Simulation summary

Q: What does r2SCAN give for B₄P₃As(112̄0) surface (space group P3m1, #156) (slab thickness = 4.8 Å)?
A: The E_vac − E_CBM is 5.5 eV.

Q: What does r2SCAN give for ordered Rb₀.₅K₀.₅Br₀.₅I₀.₅(110) surface (space group P4/mmm, #123) (slab thickness = 13.8 Å)?
A: The E_vac − E_CBM is 1.3 eV.

Q: What does HSE06 give for ordered Rb₀.₅Li₀.₅Cl(100) surface (space group P4/nmm, #129) (slab thickness = 11.8 Å)?
A: The E_vac − E_CBM is 1.2 eV.

Task: estimate the PBEsol result for the (001) surface of Li2O (space group P42/mnm) (12.2 Å film).
Answer: E_vac − E_CBM 1.8 eV